First-principles data

Task: estimate the PBEsol ΔSCF on HSE06 geometries result for a Si atom (bonded to 4 O at 1.59 to 1.83 Å; 2.3 Å from the defect's centre; 2.2 Å into the amorphous SiO2 from the interface) at an O vacancy (charge +2; 3.1 Å into the amorphous SiO2 from the interface) in a stack of a-Al2O3/a-SiO2 stack (remark: atoms' shifts narrowly missed their lab check; one small model of the interface; atoms move off their sites; the frozen core made Si's shifts 12% too large in test molecules).
Answer: final-state (screening) part of the Si 2p shift (relative to the mean line inside the amorphous SiO2 without the defect) -0.15 eV